Simulation summary

Crystal, Space group, Method, Energy of formation [eV per atom]
monoclinic GeSn₂N₄, Pm, PBE, 0.29
monoclinic ordered In₀.₅Al₀.₅As₀.₅P₀.₅, Pm, SevenNet-0 (machine-learned potential), -0.39
hexagonal HfSTe, P6₃mc, LDA, -1.19
monoclinic RuCo₂IrSi₄, Pm, PBEsol, -0.65